Calculations on SSe3Te2TiZr2 in Cm with rev-vdW-DF2 yield a theoretical band gap of 0.0 eV.